Calculated properties

* AlCaSi [#129]: PET-OMat-S (machine-learned potential) V/N 21.2 A^3/atom
* Ni3PdIn8 [Pm-3m]: r2SCAN V/N 20.1 A^3/atom